Ta<sub>2</sub>MoOs (Fm-3m), +3% biaxial strain in the (111) plane by DFT-HSE06 => N(E) within ~0.2 eV of E<sub>F</sub> 0.129 states/eV per atom
TiRuNi<sub>3</sub>Al<sub>3</sub> (Amm2) by DFT-HSE06 => N(E) within ~0.2 eV of E<sub>F</sub> 0.359 states/eV per atom
ZrRhPdAg (Pmmm), on the lattice of ZrRhPdCu by DFT-PBEsol => N(E) within ~0.2 eV of E<sub>F</sub> 0.191 states/eV per atom, average Fermi velocity 4.167 10⁵ m/s, G<sub>Hill</sub> 110.6 GPa, VRH-averaged elastic modulus E 291.1 GPa, VRH Poisson's ratio 0.316, longitudinal acoustic velocity (polycrystalline average) 5.981 km s⁻¹
Ag<sub>7</sub>Pb (Fm-3m) by DFT-HSE06 (remark: doubtful: the k-mesh, or the interpolation on it, may be too coarse) => N(E) within ~0.2 eV of E<sub>F</sub> 0.278 states/eV per atom
ordered Zr<sub>0.5</sub>Ti<sub>0.5</sub>NiGe<sub>2</sub> (P4mm) by BEEF-vdW => N(E) within ~0.2 eV of E<sub>F</sub> 0.723 states/eV per atom
Zr3AlP (Cmcm) by HSEsol => N(E) within ~0.2 eV of E<sub>F</sub> 0.564 states/eV per atom
VTe<sub>2</sub> (vanadium ditelluride) (P6<sub>3</sub>mc), +2.25% biaxial strain in the (0001) plane by rev-vdW-DF2 (remark: doubtful: the average over energy may be far from the value at the Fermi level itself, and can even change the other way) => N(E) within ~0.2 eV of E<sub>F</sub> 0.794 states/eV per atom
Pd<sub>2</sub>Pt<sub>2</sub>Al (I4/mmm), +3% uniaxial strain along [100], other dimensions held by DFT-PBEsol => N(E) within ~0.2 eV of E<sub>F</sub> 1.030 states/eV per atom, strain energy E<sub>s</sub> 10.75 meV per atom, stress along the uniaxial loading direction (positive for tension) 7.641 GPa